First-principles data

With ωB97M-V/SMD//B3LYP-D4, we obtain for the Ge-O bond-breaking reaction in wet etching of Ge silicate by aqueous HCl (cluster model GeF3-OSi(OH)3) (3 more waters included explicitly, 1 mol dm⁻³ etchant with its components already associated, proceeds associatively) (remark: this method missed its lab check; no saddle was found, so a constrained structure stands in for it) a free energy of the Ge–Cl bond-forming transition state TS1 relative to the isolated reactants at 25 °C of 19.1 kJ/mol. Calculations on Si-H scission by NH2O⁻ (aq., SiH(GeH3)2-H cluster for SiGe) (3 additional explicit H₂O, etchant at 1 mol L⁻¹, associative reaction path) with LC-ωPBE-D3(BJ)/SMD//B3LYP-D4 (remark: this method missed its lab check; no saddle was found, so a constrained structure stands in for it) yield a free energy of the Si–O bond-forming transition state TS1 relative to the isolated reactants at 25 °C of 28.1 kJ/mol. Calculations on Si–C bond breaking by OH⁻ ions in aqueous solution for SiF3–CH2Cl, a cluster model of an unexposed or plasma-treated low-k dielectric film (3 additional explicit H₂O, etchant at 1 mol L⁻¹, associative reaction path) with DLPNO-CCSD(T)/CBS//B3LYP-D4 plus ωB97M-V/SMD solvation (remark: this method missed its lab check; no saddle was found, so a constrained structure stands in for it; in ωB97M-V/SMD it lies below a neighboring minimum, so is no barrier from that side) yield a Gibbs free energy of the first transition state (Si-O bond formation and H transfer) relative to the separated reactants at 25 °C of 31.8 kJ/mol. With ωB97M-V/C-PCM//B3LYP-D4, we obtain for the aqueous cleavage of the Si-O bond of SiH2(GeH3)-OH (a cluster model of SiGe) by HF2⁻ (3 further explicit waters, etchant at 1 mol/L, associative path) (remark: this method missed its lab check; no saddle was found, so a constrained structure stands in for it) a free energy of the Si–F bond-forming transition state TS1 relative to the isolated reactants at 25 °C of 55.0 kJ/mol and a Gibbs free energy change from the isolated reactants to transition state 3 (silicon–oxygen bond scission) at 25 °C of 44.4 kJ/mol. With DLPNO-CCSD(T)/CBS//B3LYP-D4 plus ωB97M-V/SMD solvation, we obtain for the aqueous oxidation of the Si-H bond of Si(SiH3)2(OH)-H (a cluster model of silicon) by H2O2 (3 further explicit waters, etchant at 1 mol/L, multistep oxidation) (remark: this method missed its lab check; in ωB97M-V/SMD it lies below a neighboring minimum, so is no barrier from that side) a Gibbs free energy of the first transition state (Si-O bond formation and H transfer) relative to the separated reactants at 25 °C of 80.8 kJ/mol. With ωB97M-V/SMD//B3LYP-D4, we obtain for the etch reaction of Ge(GeH3)2(OH)-GeH3 with N(CH3)4⁺/OH⁻ (germanium cluster model, Ge-Ge bond breaking, aqueous) (3 extra explicit H2O, [preassociated etchant] = 1 M, direct route, no adduct) (remark: this method missed its lab check; no saddle was found, so a constrained structure stands in for it) a free energy of TS1 (forming Ge-O, breaking Ge-Ge) relative to isolated reactants at 25 °C of 65.8 kJ/mol. Calculations on the cleavage of the Ge–Ge bond in the Ge cluster model GeH2(GeH3)-GeH3 by aqueous OH⁻ (etchant 1 mol dm⁻³, 1 additional explicit solvent water, direct route with no adduct) with ωB97M-V/SMD//B3LYP-D4 (remark: this method missed its lab check; no saddle was found, so a constrained structure stands in for it; with so few waters the separated reactants lie too high, so the etchant seems too reactive) yield a free energy of TS1 (forming Ge-O, breaking Ge-Ge) relative to isolated reactants at 25 °C of 60.8 kJ/mol. Calculations on H2O2/NH3 oxidation of the Ge-Ge bond in GeH(OH)2-GeH3, a cluster model of germanium, in water (3 additional explicit water molecules, 1 M preassociated etchant, stepwise oxidation) with ωB97M-V/SMD//B3LYP-D4 (remark: this method missed its lab check; in ωB97M-V/SMD it lies below a neighboring minimum, so is no barrier from that side) yield a Gibbs free energy of the first transition state (Ge-O bond formation and H transfer) relative to the separated reactants at 25 °C of 37.7 kJ/mol. With LC-ωPBE-D3(BJ)/SMD//B3LYP-D4, we obtain for Ge–Si oxidation by HO2⁻(aq) in SiGe modeled as the GeH2F-SiH3 cluster (3 extra explicit H2O, [etchant] = 1 M, multistep oxidation pathway) (remark: this method missed its lab check; no saddle was found, so a constrained structure stands in for it; in ωB97M-V/SMD it lies below a neighboring minimum, so is no barrier from that side) a free energy of the Ge–O bond-forming transition state TS1 relative to the isolated reactants at 25 °C of 11.3 kJ/mol. With PBE0-D3(BJ)/SMD//B3LYP-D4, we obtain for the aqueous cleavage of the Ge-O bond of GeH2(SiH3)-OH (a cluster model of SiGe) by water (3 further explicit waters, in pure water, associative path) (remark: this method missed its lab check; in ωB97M-V/SMD it lies below a neighboring minimum, so is no barrier from that side) a free energy of activation from the separated reactants to the first transition state at 25 °C (Ge–O bond formation with 2 hydrogen transfers) of 96.3 kJ/mol and a Gibbs energy change from the separated reactants to transition state 2 (Ge–O bond scission accompanied by 2 hydrogen transfers) at 25 °C of 95.7 kJ/mol. Calculations on the aqueous cleavage of the Si-Sb bond of SiH2(OH)-SbH2 (a cluster model of antimony-doped silicon) by F⁻ with NH4⁺ (3 more waters included explicitly, 1 mol dm⁻³ etchant with its components already associated, proceeds associatively) with ωB97M-V/SMD//B3LYP-D4 (remark: this method missed its lab check; the vibrations don't confirm a saddle) yield a free energy of the Si–F bond-forming transition state TS1 relative to the isolated reactants at 25 °C of 40.2 kJ/mol. With ωB97M-V/C-PCM//B3LYP-D4, we obtain for the aqueous cleavage of the Si-Sb bond of SiF3-SbH2 (a cluster model of antimony-doped silicon) by OH⁻ (3 further explicit waters, etchant at 1 mol/L, associative path) (remark: this method missed its lab check; no saddle was found, so a constrained structure stands in for it) a Gibbs free energy of the first transition state (Si-O bond formation and H transfer) relative to the separated reactants at 25 °C of 38.3 kJ/mol. Calculations on oxidation of the Ge-Ge bond of cluster-model germanium, Ge(GeH3)2(OH)-GeH3, by peracetic acid (PAA) with added HF in water (3 additional explicit water molecules, 1 M preassociated etchant, stepwise oxidation) with LC-ωPBE-D3(BJ)/SMD//B3LYP-D4 (remark: this method missed its lab check; no saddle was found, so a constrained structure stands in for it) yield a Gibbs free energy of the first transition state (Ge-O bond formation and H transfer) relative to the separated reactants at 25 °C of 46.4 kJ/mol. With LC-ωPBE-D3(BJ)/SMD//B3LYP-D4, we obtain for OH⁻-induced Si–H bond rupture in Si(SiH3)3-H (a molecular model of silicon) in aqueous media (no extra explicit waters, [etchant] = 1 mol/L, by an associative mechanism) (remark: this method missed its lab check; no saddle was found, so a constrained structure stands in for it; with so few waters the separated reactants lie too high, so the etchant seems too reactive) a free energy of the Si–O bond-forming transition state TS1 relative to the isolated reactants at 25 °C of 34.1 kJ/mol. With LC-ωPBE-D3(BJ)/SMD//B3LYP-D4, we obtain for the aqueous cleavage of the Ge-Ge bond of GeH(GeH3)2-GeH3 (a cluster model of germanium) by water (helped by H3PO4) (3 further explicit waters, etchant at 1 mol/L, direct path with no adduct) (remark: this method missed its lab check; no saddle was found, so a constrained structure stands in for it) a free energy of TS1 (forming Ge-O, breaking Ge-Ge) relative to isolated reactants at 25 °C of 197.9 kJ/mol. With ωB97M-V/C-PCM//B3LYP-D4, we obtain for the wet-etch step in which aqueous H2O2 breaks the Sc-O bond of the Sc2O3 cluster model ScCl2(H2O)-OSc(OH)2(H2O) while keeping its own O-O bond (plus 3 explicit H2O, etchant conc. 1 M, route beginning with attachment of the incoming group to the metal) (remark: this method missed its lab check; in ωB97M-V/SMD it lies below a neighboring minimum, so is no barrier from that side; includes the metal's uptake of water; the metal may hold too few waters; forms with a further bridge, which can be much lower, were left out) a free energy of the Sc–O bond-forming transition state TS1 relative to the isolated reactants at 25 °C of -119.0 kJ/mol and a relative Gibbs energy of TS2 (hydrogen transfer, 25 °C, separated reactants as zero) of -145.1 kJ/mol. Calculations on aqueous In-P scission with H2SO4 as the etching species (In(OH)2(H2O)-PH2 cluster for InP) (reactants plus 3 explicit H2O, preformed etchant complex conc. 1 M, incoming group attaches to the metal first) with LC-ωPBE-D3(BJ)/SMD//B3LYP-D4 (remark: this method missed its lab check; includes the metal's uptake of water; the metal may hold too few waters) yield a free energy of TS1 (H transfer) relative to isolated reactants at 25 °C of -26.2 kJ/mol, a relative Gibbs free energy of INT1 vs. separated reactants (bond intact, no new non-water group on the metal, 25 °C) of -68.6 kJ/mol, a Gibbs free energy of TS2 (In–O bond formation) relative to the separated reactants at 25 °C of -35.5 kJ/mol and a Gibbs free energy change from the isolated reactants to transition state 3 (indium–phosphorus bond scission) at 25 °C of -49.5 kJ/mol. With PBE0-D3(BJ)/SMD//B3LYP-D4, we obtain for the aqueous cleavage of the Y-O bond of Y(OH)2(H2O)-OSi(OH)3 (a cluster model of a silicate of Y) by HF (3 further explicit waters, etchant at 1 mol/L, a path on which the metal first binds the new group) (remark: this method missed its lab check; includes the metal's uptake of water; the metal may hold too few waters; forms with a further bridge, which can be much lower, were left out) a free energy of the Y–F bond-forming transition state TS1 relative to the isolated reactants at 25 °C of -49.0 kJ/mol, a Gibbs free energy change from the separated reactants to the bond-intact intermediate bearing a new non-water ligand on the metal center at 25 °C of -86.0 kJ/mol and a Gibbs free energy change ΔG on going from the separated reactants to the second TS (Y–O scission) at 25 °C of -53.0 kJ/mol.